CH<sub>3</sub>N(CH)CHCH* → CH<sub>3</sub>NCH* + C<sub>2</sub>H<sub>2</sub>* on Co/Si-terminated CoSi<sub>2</sub>(110) by harmonic transition-state theory on RPBE//rev-vdW-DF2 -> log10 k<sub>fwd</sub> (s⁻¹) at 200 °C -0.4, log10 k<sub>fwd</sub> (s⁻¹) at 300 °C 1.8, log10 k<sub>fwd</sub> (s⁻¹) at 400 °C 3.4, log10 of the reverse rate coefficient in s⁻¹ per surface site at 300 °C, for unit coverages of the reacting species -1.6
CH<sub>2</sub>CH* → CH<sub>2</sub>C* + H* on θ-CuAl<sub>2</sub>(101) (Al/Cu-terminated) by harmonic transition-state theory on rev-vdW-DF2 (remark: this method missed its lab check on barriers; the surface itself rearranges) -> log10 k<sub>fwd</sub> (s⁻¹) at 200 °C -1.9, log10 k<sub>fwd</sub> (s⁻¹) at 300 °C 0.7, log10 k<sub>fwd</sub> (s⁻¹) at 400 °C 2.6, log10 of the reverse rate coefficient in s⁻¹ per surface site at 300 °C, for unit coverages of the reacting species 4.4
the reaction ZrI4* + Al* → ZrI3* + AlI* on Al-terminated D023-ZrAl3(110) by harmonic transition-state theory on rev-vdW-DF2 (remark: this method missed its lab check on barriers; the saddle is only one stage's, and another may be higher; DFT didn't follow the whole path) -> log10 of the forward rate coefficient in s⁻¹ per surface site at 200 °C, for unit coverages of the reactants 5.9, log10 of the forward rate coefficient in s⁻¹ per surface site at 300 °C, for unit coverages of the reactants 7.1, log10 of the forward rate coefficient in s⁻¹ per surface site at 400 °C, for unit coverages of the reactants 8.0, log10 of the reverse rate coefficient in s⁻¹ per surface site at 300 °C, for unit coverages of the reacting species 11.0
decomposition of chemisorbed or physisorbed AlH(CH<sub>3</sub>) to surface-bound Al(CH<sub>3</sub>) and H on Al/Ru-terminated RuAl(110) by harmonic transition-state theory on rev-vdW-DF2 (remark: this method missed its lab check on barriers) -> log10 k<sub>fwd</sub> (s⁻¹) at 200 °C 12.1, log10 k<sub>fwd</sub> (s⁻¹) at 300 °C 12.3, log10 k<sub>fwd</sub> (s⁻¹) at 400 °C 12.5
the reaction N2H4* → 2 NH2* on Mo(321) precovered with 2.4 (Cp) per nm², 1.67 nm² cell by harmonic transition-state theory on optB88-vdW//rev-vdW-DF2 (remark: the same calculation in rev-vdW-DF2 missed its lab check on clean surfaces' barriers; the layer has a lower arrangement that the search missed) -> log10 k<sub>fwd</sub> (s⁻¹) at 200 °C 10.6, log10 k<sub>fwd</sub> (s⁻¹) at 300 °C 11.1, log10 k<sub>fwd</sub> (s⁻¹) at 400 °C 11.4
transfer of one iodine atom from CH<sub>3</sub>CH<sub>2</sub>I* to the surface, leaving C<sub>2</sub>H<sub>5</sub>*, on Ru(0001) initially covered with 1.9 EtCp groups/nm², periodic surface cell of 1.59 square nanometres by harmonic transition-state theory on optB88-vdW//rev-vdW-DF2 (remark: the same calculation in rev-vdW-DF2 missed its lab check on clean surfaces' barriers; further bonds break past the saddle) -> log10 k<sub>fwd</sub> (s⁻¹) at 200 °C 11.8, log10 k<sub>fwd</sub> (s⁻¹) at 300 °C 12.0, log10 k<sub>fwd</sub> (s⁻¹) at 400 °C 12.2, log10 of the reverse rate coefficient in s⁻¹ per surface site at 300 °C, for unit coverages of the reacting species 0.9
reaction HfH(NH2)(Cp)* → Hf(NH2)(Cp)* + H* on Hf/N-terminated HfN(100) by harmonic transition-state theory on optB88-vdW//rev-vdW-DF2 (remark: the same calculation in rev-vdW-DF2 missed its lab check on barriers) -> log10 k<sub>fwd</sub> (s⁻¹) at 200 °C 3.0, log10 k<sub>fwd</sub> (s⁻¹) at 300 °C 4.8, log10 k<sub>fwd</sub> (s⁻¹) at 400 °C 6.1, log10 of the reverse rate coefficient in s⁻¹ per surface site at 300 °C, for unit coverages of the reacting species 9.1
Me-amd release from adsorbed SiH<sub>3</sub>N(C(CH<sub>3</sub>)(NCH<sub>3</sub>))(CH<sub>3</sub>) to give adsorbed Me-amd and adsorbed SiH<sub>3</sub> on Ni/Si-terminated NiSi(010) (axes b < a < c), Me-amd: N,N'-dimethylacetamidinate by harmonic transition-state theory on r2SCAN+rVV10//rev-vdW-DF2 (remark: the same calculation in rev-vdW-DF2 missed its lab check on barriers; it probably has a faster way to split) -> log10 k<sub>fwd</sub> (s⁻¹) at 200 °C 8.5, log10 k<sub>fwd</sub> (s⁻¹) at 300 °C 9.2, log10 k<sub>fwd</sub> (s⁻¹) at 400 °C 9.8, log10 of the probability of reaction per surface impingement from the gas at 300 °C 0.0